WC gives Nb3Ru [Cmcm] (+2% biaxial strain parallel to (001)) an electronic DOS in a window of about ±0.2 eV centered on the Fermi energy of 0.617 states/eV per atom.
DFT-PBEsol predicts that In5N2Sb3 [Imm2] has an electronic DOS in a window of about ±0.2 eV centered on the Fermi energy of 0.160 states/eV per atom.